DFT results

crystal, space group, system, theory, result
BaIn2CrF8, "P-1, triclinic", -, r2SCAN+U, Curie Weiss temperature 1.8 K
TaVW3, "Cmcm, orthorhombic", -, r2SCAN, reflectance (450 nm) 54 %; reflectance (550 nm) 56 %; reflectance (633 nm) 58 %; reflectance (650 nm) 59 %
cubic TmH2, -, -, r2SCAN, "electrons per atom (filled shells, Tm 5d) 2.2; band centre from the Fermi level (filled shells, Tm 5d) -3.40 eV; electrons per atom (filled shells, H 1s) 1.1; band centre from the Fermi level (filled shells, H 1s) -5.38 eV"
Sc5Rh2In4, "Pbam, orthorhombic", -, r2SCAN, elastic constant (C11) 152 GPa; elastic constant (C12) 52.1 GPa; elastic constant (C13) 64.9 GPa; elastic constant (C22) 165 GPa; elastic constant (C23) 62.0 GPa; elastic constant (C33) 124 GPa
Cs3TlMn2Br9, "P-3m1, trigonal", -, r2SCAN+U+rVV10, volume 33 Å³ per atom
C27H20Br2O3, "P1, triclinic", -, r2SCAN+rVV10, gap slope with pressure -44.7 meV/GPa; theoretical gap slope with log volume 0.54 eV; theoretical least direct gap slope with log volume 0.54 eV; hydrostatic bulk modulus 12.0 GPa
Ca3Mg7Rh4, C2/m, -, r2SCAN, nearest neighbours (Mg–Rh) 2.62 Å; nearest neighbours (Ca–Rh) 2.97 Å
CaAu10Bi, Pmmm, -, r2SCAN, absorption of a small sphere in water (400 to 700 nm) 23 μm²/μm³; absorption of a small sphere in water (700 to 1350 nm) 4.2 μm²/μm³
Hf2TiTe4, "C2/m, monoclinic", -, r2SCAN+rVV10, elastic constant (C44) 51.6 GPa; elastic constant (C55) 37.6 GPa; elastic constant (C66) 44.0 GPa; elastic constant (C15) -20.7 GPa; elastic constant (C25) 9.5 GPa; elastic constant (C35) 11.8 GPa
YSF, "Pnma, orthorhombic", -, r2SCAN shifted to the HSE06 gap, refractive index at long wavelengths 2.04; electronic permittivity 4.17; refractive index at 589 nm 2.11; birefringence at long wavelengths 0.337; birefringence at 589 nm 0.401; Abbe number 20
Ni2Ru3Rh6, "P-1, triclinic", -, HSE06, theoretical band gap 0.0 eV
K2LaNpO6, "Fm-3m, cubic", Mössbauer hyperfine parameters of 237Np, r2SCAN, isomer shift against NpAl2 (Np) -84 mm/s; quadrupole coupling (Np) 0.00 mm/s
ZrPt2Cu2, "C2/m, monoclinic", -, r2SCAN, absorption of a small sphere in water (400 to 700 nm) 12 μm²/μm³; absorption of a small sphere in water (700 to 1350 nm) 5.2 μm²/μm³
C10H14B2Cl4N2O4Pd, P-1, -, r2SCAN+rVV10, "electrons per atom (filled shells, Cl 3p) 5.5; band centre from the valence band top (filled shells, Cl 3p) -1.97 eV"
Ba3SrIrO6, R-3c, -, r2SCAN, shear modulus 45.0 GPa; Young's modulus 117 GPa; Poisson ratio 0.30; density 7.08 g/cm³; hydrostatic bulk modulus 97.6 GPa; universal anisotropy index 0.22
Ba2ScSbO6, "Fm-3m, cubic", -, r2SCAN shifted to the HSE06 gap, refractive index at long wavelengths 1.97; electronic permittivity 3.87; refractive index at 589 nm 2.00; Abbe number 44; onset of direct absorption at 1 per μm 6.15 eV; theoretical onset above band gap 0.81 eV
Sc8CTe4Se3, "R-3m, rhombohedral", -, r2SCAN, plasma frequency 1.97 eV; rms Fermi velocity 3.05 ×10⁵ m/s; resistivity times mean free path 40.9 ×10⁻¹⁶ Ω m²; lowest plasma frequency 1.43 eV; highest plasma frequency 2.19 eV; resistivity times mean free path along best axis 34.3 ×10⁻¹⁶ Ω m²
MgInIO6, "P-31c, trigonal", -, r2SCAN, mean Bader charge (Mg) 1.79 e; mean Bader charge (In) 2.01 e; mean Bader charge (I) 3.64 e; mean Bader charge (O) -1.24 e
Zr5AlSn3, "P6_3/mcm, hexagonal", -, r2SCAN, reflectance (450 nm) 44 %; reflectance (550 nm) 49 %; reflectance (633 nm) 51 %; reflectance (650 nm) 50 %
NdPdCd2, Cmcm, -, r2SCAN, shear modulus 30.5 GPa; Young's modulus 81.1 GPa; Poisson ratio 0.33; density 8.78 g/cm³; hydrostatic bulk modulus 79.7 GPa; universal anisotropy index 1.5
YRu2RhB, "P4/mmm, tetragonal", -, r2SCAN, interband ε2 (0.5 eV) 22; interband ε2 (0.75 eV) 27; interband ε2 (1 eV) 35; interband ε2 (1.25 eV) 24; interband ε2 (1.5 eV) 20; interband ε2 (2 eV) 13
C12H10N2O7S2Zn2, P-1, -, r2SCAN+rVV10, distance to the next valence band 0.00 eV
Pd8Au2Se, "Imm2, orthorhombic", -, r2SCAN, plasma frequency 3.07 eV; rms Fermi velocity 3.54 ×10⁵ m/s; resistivity times mean free path 20.1 ×10⁻¹⁶ Ω m²; lowest plasma frequency 2.55 eV; highest plasma frequency 3.30 eV; resistivity times mean free path along best axis 17.3 ×10⁻¹⁶ Ω m²
Sr3Pa2PuAs6, "C2/m, monoclinic", -, r2SCAN+rVV10, "electrons per atom (filled shells, As 4s) 1.5; band centre from the Fermi level (filled shells, As 4s) -10.41 eV; electrons per atom (filled shells, As 4p) 4.0; band centre from the Fermi level (filled shells, As 4p) -2.41 eV"